First-principles data

formula	case	theory	remark	result
bare anatase-phase TiO2 (101) substrate	C atom (bonded to O and 2 C) of intact adsorbed hexafluoroacetylacetone (enol), coverage 0.86 × 10¹⁴ cm⁻²	PBEsol ΔSCF on r²SCAN+rVV10 geometries	not checked against measurements; at best metastable, as a reacted form is lower	C 1s binding energy shift relative to C bonded to O and 2 C in gas-phase Hhfac (heavy-atom neighbors at 1.23, 1.43 and 1.54 Å) -2.46 eV
α-cristobalite SiO2(101) with 4.9 single silanols per nm²	C atom (in CHO2Ru; bonded to H and 2 O) of the adsorbed product of the step O-Ru(C5H5)* + HCOOH → O-Ru(O2CH)* + CpH (earlier: RuCp2 binds at O-H and loses Cp as CpH), coverage 0.61 per nm²	r²SCAN ΔSCF on r²SCAN+rVV10 geometries	not checked against measurements; the product may have lower forms; less sure, as electrons probably drifted into a level that the hole pulls down	C 1s CLS (ref. C bonded to H and 2 O in HCOOH gas) -1.84 eV; ΔEFS(C 1s) relative to C bonded to H and 2 O in gaseous HCOOH -2.39 eV
clean monoclinic HfO2(001) slab	C atom (in C3H9Si; bonded to 3 H and Si; one of 3 alike) of reacted SiMe3(NHSiMe3) (split into C3H10NSi (on Hf) and C3H9Si (on O)), coverage 0.95 × 10¹⁴ cm⁻²	r²SCAN ΔSCF on r²SCAN+rVV10 geometries	not checked against measurements; the surface is metastable, as it has a lower form; other products may be lower	core-level C 1s binding-energy shift (relative to C bonded to 3 H and Si in gaseous SiMe3(NHSiMe3)) -0.06 eV; initial-state part of the C 1s shift (relative to C bonded to 3 H and Si in gaseous SiMe3(NHSiMe3)) 0.94 eV; final-state (screening) part of the C 1s shift (relative to C bonded to 3 H and Si in gaseous SiMe3(NHSiMe3)) -1.00 eV
W(110) slab with a p(2×1) array of O adatoms in threefold-coordinated hollows (½ monolayer)	C atom (in CH3; bonded to 3 H, and to 3 W of the surface) of the adsorbed product of the step InMe3 → InMe2* + Me*, coverage 0.88 × 10¹⁴ cm⁻²	PBEsol ΔSCF on r²SCAN+rVV10 geometries	not checked against measurements; the product may have lower forms	EB(C 1s) + Φ(adsorbate-free surface) − EB(C 1s, C bonded to 3 H and In in gas-phase InMe3) -0.26 eV